First-principles data

Q: What does PBEsol give for FeTaO<sub>4</sub> (iron orthotantalate) in I-4m2 (biaxial ε<sub>∥</sub> = -1.2%, (001) plane)?
A: The cell volume per atom is 12.1 Å³/atom.

Task: estimate the AM05 result for CaN<sub>2</sub>Zr in R-3m (biaxial ε<sub>∥</sub> = +0.5%, (0001) plane).
Answer: cell volume per atom 13.1 Å³/atom

Q: What does LDA give for Ag7Cu in Fmmm?
A: The cell volume per atom is 15.5 Å³/atom.

Task: estimate the EAM (force field) result for Ti6PtPd in Pm-3.
Answer: cell volume per atom 17.4 Å³/atom

Task: estimate the optB88-vdW+U result for CdCu<sub>2</sub>SSe<sub>3</sub>Si in Cm.
Answer: cell volume per atom 22.2 Å³/atom

Task: estimate the r2SCAN result for AgCu<sub>2</sub>FrSeTe in C2/m (2:2 superlattice).
Answer: cell volume per atom 34.7 Å³/atom

Q: What does r2SCAN give for CeFeGe<sub>3</sub> in I4mm?
A: The cell volume per atom is 18.0 Å³/atom.

Task: estimate the LDA result for ScPtRhIn in F-43m.
Answer: cell volume per atom 16.2 Å³/atom

Task: estimate the PBEsol+U result for MgZn2O3 in I-4m2 (-2% biaxial strain in the (001) plane).
Answer: cell volume per atom 11.3 Å³/atom

Task: estimate the r2SCAN result for BiInSn in F-43m.
Answer: cell volume per atom 33.8 Å³/atom

Q: What does HSE06 give for CdPbSe2 in Pmc21?
A: The cell volume per atom is 33.5 Å³/atom.

Task: estimate the r2SCAN result for LuAl in Pm-3m.
Answer: cell volume per atom 21.3 Å³/atom

Task: estimate the HSE06 result for Cu<sub>2</sub>MgO<sub>5</sub>Zn<sub>2</sub> in R3m.
Answer: cell volume per atom 11.7 Å³/atom

Task: estimate the PET-OMAD-S (machine-learned potential) result for O<sub>6</sub>Sc<sub>2</sub>SrZr in P-3m1.
Answer: cell volume per atom 13.4 Å³/atom

Task: estimate the PBEsol result for B<sub>2</sub>Mn<sub>2</sub>Si in Cmmm (biaxial ε<sub>∥</sub> = -0.8%, (001) plane).
Answer: cell volume per atom 8.2 Å³/atom

Task: estimate the r2SCAN+SOC result for CGe<sub>2</sub>Sn in R3m (6 GPa).
Answer: cell volume per atom 18.3 Å³/atom